DFT results

## MoH2Cp2 adsorbed on Mo(110) precovered with 1.1 (Cp) per nm², 1.75 nm² cell
rev-vdW-DF2 results
remark: this method missed its lab check on clean surfaces; it may split as it lands
adsorption energy E_ads (negative = bound): -4.31 eV

## imidazole adsorbed on Si(100)-(2×1), with one H on each dimer atom, coverage 0.85 per nm², intact
ωB97M-V//r²SCAN+rVV10 results
remark: not checked against measurements
adsorption energy (negative if bound): -0.35 eV